We ran PBEsol on LiNbSO₆ [R3, No. 146] and found that its electron effective mass is 0.94 mₑ.